Calculated properties

Mo3 Te8 Ti1 (space group No. 6); PBE+D3(BJ); formation energy -0.33 eV/atom
Co2 Fe3 Ni1 (space group No. 123), Pd at the Ni position, substituted fraction x = 1/4; DFT-PBE; substitution energy 0.12 eV
CdI2-type MgBr2, In at the Mg position, 11.1% In doping, -0.5% biaxial strain in the (0001) plane; PBEsol+D3 (remark: doubtful); net spin moment of the cell 0.481 μB; largest spin moment on one atom 0.198 μB
Br6 Cr1 Fe1 (space group No. 146), atomically thin sheet, 2L; rev-vdW-DF2 (remark: not the ground state); ionization energy 6.50 eV
Ge1 Sn1 (space group No. 156), (11-20) face, H-passivated thin film, t = 6.5 Å; DFT-PBEsol; ionization energy 4.66 eV
BiSbTe3 (space group R3m), sheet, 1 layer; revPBE+D3; electron affinity 4.16 eV
Br1 Ge2 P1, Te at the Br position in a sheet, substituted fraction x = 1/8; DFT-PBEsol; substitution energy 1.53 eV
Al1 Ga2 P2 Sb1 (space group No. 156), (11-20) face, t_film = 4.1 Å; DFT-PBE; surface energy 0.41 J/m2
Cd1 Hg2 Te3 (space group No. 5), Mg at the Hg position, substituted fraction x = 1/8; DFT-PBE; calculated widest gap near the Fermi level 0.679 eV; calculated gap between filled and empty levels 0.679 eV
C (space group No. 69), substitutional P, substituted fraction x = 1/48; rVV10 (remark: doubtful: the cells may differ in a second way, such as a distortion that only some of them made, so their differences needn't come from the stated change); substitution energy 3.54 eV
Ge3 N4 (space group No. 220), neutral Cu at an interstitial site, supercell of 28 atoms, under germanium-rich conditions; DFT-PBE; formation energy 5.49 eV
Cd2 Cl1 I3 (space group No. 166), atomically thin sheet, 3L; SevenNet-l3i5+D3(BJ) (machine-learned potential); cleavage energy 0.20 J/m2
TiSn2S3Se3 (space group R3); SevenNet-0+D3(BJ) (machine-learned potential); bulk modulus 36 GPa
Al3 Ga1 In1 Sb5 (space group No. 6); DFT-r2SCAN (remark: doubtful: it includes the strain energy of another functional's geometry); energy of mixing from InGa4Sb5 and InAl4Sb5 in the R3m structure 1.200 meV/atom
D03-ordered Fe3Al, Mo at the Fe position (next to 8 Fe), substituted fraction x = 1/24; rSCAN (remark: doubtful); density of states within about 0.4 eV of the Fermi level 0.819 states/eV per atom; spin polarisation near the Fermi level -50.75 %; net spin moment of the cell 53.51 μB; largest spin moment on one atom 2.610 μB
Mo1 O3 (space group No. 221), Nb at the Mo position, substituted fraction x = 1/8; DFT-PBEsol; substitution energy -0.94 eV
As1 Ga4 P2 Sb1 (space group No. 160), Te at the As position, substituted fraction x = 1/4; MACE-MPA-0 (machine-learned potential); substitution energy 0.26 eV
Ge2 Sb2 Te5 (space group No. 8), (010) face, t_film = 6.1 Å; DFT-PBE; ionization energy 4.54 eV
In1 Ni2 Sb1 (space group No. 31); DFT-PBEsol; formation energy -0.20 eV/atom
Bi1 I6 Sb1 (space group No. 146); PBE+D3(BJ); lowest optical phonon at the zone centre (negative if imaginary) 35.13 cm⁻¹
SnBiSbTe4 (space group R3m), sheet, 1 layer; DFT (LDA) (remark: doubtful); electron affinity 4.53 eV
PdCoO2 delafossite; DFT-PBEsol; formation energy -0.92 eV/atom
Al1 Co1 Ni1 (space group No. 156); EAM (force field); lowest optical phonon at the zone centre (negative if imaginary) 135.4 cm⁻¹
Au1 Pd1 (space group No. 166), Pt at the Pd position, biaxially strained by +0.8% in the (0001) plane ({111} in cubic notation), substituted fraction 1/16; DFT-PBEsol; density of states within about 0.4 eV of the Fermi level 0.664 states/eV per atom
Al2 P1 Sb1 (space group No. 160), (11-20) face, t_film = 6.2 Å; WC (remark: doubtful: it includes the strain energy of another functional's geometry); surface energy 0.74 J/m2
Cu2 Zn1 (space group No. 139), (100) face, t_film = 5.3 Å; DFT-PBE (remark: doubtful: it includes the strain energy of another functional's geometry); surface energy 1.21 J/m2
Al1 O4 Ta1 (space group No. 65), W at the Ta position, substituted fraction x = 1/4; DFT-PBEsol (remark: doubtful); largest spin moment on one atom 0.528 μB
Ca1 Pb1 S2 (space group No. 166); PET-OMAD-S (machine-learned potential); formation energy -1.36 eV/atom
ThOs2Si2 (space group I4/mmm); DFT-r2SCAN; volume 17.4 Å³/atom
wurtzite MgTe, (10-10) face, t_film = 4.0 Å; DFT-PBEsol; mean distance to the nearest neighbour 2.719 Å; distance between the film's outermost nuclei 2.002 Å; shortest distance between two atoms 2.719 Å
IrNiAs (space group P4/nmm), neutral Ir-on-Ni antisite, 24-atom cell, from the pure elements; MACE-MPA-0 (machine-learned potential); formation energy 0.91 eV
Mo2S3Se (space group C2/m), sheet, 2 layers; DFT (LDA); ionization energy 4.95 eV